Bi2HgO4 (space group C2/m) by r2SCAN+rVV10 => crystal density 8.82 g/cm3, decomposition energy (negative if stable) 53 meV/atom, cohesive energy 3.50 eV/atom
monoclinic Sr2Hf3O8 (space group C2/m) by DFT (r2SCAN) => E_f -3.6 eV/atom
2H-BaMnO3 (space group P63/mmc) by r2SCAN+rVV10 => crystal density 5.98 g/cm3, decomposition energy (negative if stable) 6 meV/atom, cohesive energy 5.54 eV/atom; vs observed: BaMnO3 (β, hexagonal, P63/mmc): density = 6.07 g/cm³ (pycnometry)
rhombohedral Ta8Pt2C7 (space group R-3m) by DFT (r2SCAN) => magnetization M 0.0 Bohr magnetons per atom